Calculated properties

At the r2SCAN on HSE06 geometries level, Al on Hf's site next to Ti on Hf's site in HfZrO4 in Pc (polar orthorhombic phase, Hf and Zr in alternate (001) planes, charge 0, spin 1/2, about C1 symmetry, nucleus: Zr with 7 O at 2.05 to 2.34 Å, 3.57 Å from the atom with the most spin) (remark: a lower, rearranged state exists; the isotropic part is numerically unsure by about 3 MHz; the isotropic part lacks core polarization; in a test radical the isotropic part was over 25% off the all-electron value) shows an isotropic ⁹¹Zr hyperfine coupling a of 2.49 MHz. At the r2SCAN on HSE06 geometries level, a Mn substitutional on Zr in monoclinic zirconia (charge -2, spin 5/2, about C1 symmetry, nucleus: Zr with 7 O at 1.97 to 2.33 Å, 3.85 Å from the atom with the most spin) (remark: hardly checked against measurements for such a metal; the isotropic part is numerically unsure by about 3 MHz; the isotropic part lacks core polarization; in a test radical the isotropic part was over 25% off the all-electron value) shows an isotropic ⁹¹Zr hyperfine coupling a of -1.08 MHz. At the DFT-HSE06 level, a H interstitial defect complexed with a H interstitial defect in zircon (ZrSiO4) (charge -1, spin 1/2, about C1 symmetry, nucleus: Zr with 8 O at 2.19 to 2.33 Å and 1 H at 2.31 Å, with the most spin) (remark: hardly checked against measurements for such a metal; this charge is never the stable one; much of the isotropic part may be the PAW potential's error; the isotropic part is numerically unsure by about 3 MHz; the orbital term is left out, and may be large; the isotropic part lacks core polarization) shows an isotropic ⁹¹Zr hyperfine coupling a of 117 MHz.